r2SCAN+rVV10 gives tBuSH adsorbed on α-cristobalite SiO2(101) with 4.9 single silanols per nm² (associative (non-dissociative) adsorption at 0.61 nm⁻²) a shortest hydrogen bond (O-H···S, from the surface's H to the acceptor) of 2.18 Å and a largest change in S-C bond length on adsorption of 0.011 Å.